Compound	Space group	Case	Theory	Remark	Result
monoclinic C₂₂Br₁₄	C2/m	-	PBEsol+D3(BJ)	doubtful	mh* (harmonic average over directions) 2.330 m₀
tetragonal WMn₂Ge	P4/mmm	biaxially strained by +2.25% in the (001) plane	r²SCAN	doubtful: two programs disagree under PBEsol	RI at 589 nm 4.321; extinction coefficient at 589 nm 4.396
monoclinic MnPd₄Pt	C2/m	biaxially strained by +3% in the (001) plane	HSE06	-	net spin moment 0.2 μB/atom
monoclinic Co₂Ag₃Al₂	C2/m	-	MACE-MPA-0 (machine-learned potential)	-	formation energy per atom 0.0 eV/atom
orthorhombic Nb₅Pb	Cmmm	biaxially strained by +0.5% in the (010) plane	PBEsol	-	mean atomic volume 18 Å³/atom
monoclinic lithium nickel oxide (LiNiO₂)	C2/c	-	r²SCAN	-	net spin moment 0.2 μB/atom
tetragonal Ti₂Co₃Ni₂Al₃	P4mm	pressurized to 2 GPa	PBEsol	-	calculated bandgap 0.0 eV
tetragonal Sb₂InSn	P4/mmm	biaxially strained by -3% in the (001) plane, cell otherwise fixed	r2SCAN-L	-	mean in-plane stress σ∥ (positive = tensile) -5.359 GPa
orthorhombic ordered SnAs₀.₅P₀.₅	Amm2	-	PET-MAD-S 1.6 (machine-learned potential)	-	formation energy per atom 0.0 eV/atom
orthorhombic ordered Mg₀.₄Cd₀.₄Zn₀.₂S	Imm2	-	mBJ	-	CBM effective mass 0.30 m₀
orthorhombic calcium orthostannate (Ca₂SnO₄)	Pbam	biaxially strained by -1.5% in the (010) plane	PBEsol	-	total energy per atom referenced to zero strain 4.460 meV per atom; mean in-plane stress σ∥ (positive = tensile) -3.484 GPa
trigonal Fe₃Co₂	P3̄m1	-	LDA	-	net spin moment 2.3 μB/atom
rhombohedral LaAlS₃	R3̄c	-	PBEsol	-	mean atomic volume 20 Å³/atom
orthorhombic Pb₂Si₂CGe₃	Cmm2	same cell size and shape as Sn₂Si₂CGe₃	r²SCAN	-	mean nearest-neighbor separation 2.214 Å; ⟨d⟩ from the Pb site to its 4 NNs 2.568 Å
FeAg2	Pnma	on the lattice of FePd2	LDA	-	calculated bandgap 0.0 eV
Ni3Cd	I4/mmm	on the lattice of Ni3Ga	r²SCAN	-	longitudinal wave speed cL in a polycrystal 6.112 km/s; vt (polycrystal) 2.637 km/s; Debye temperature from elastic constants 398.1 K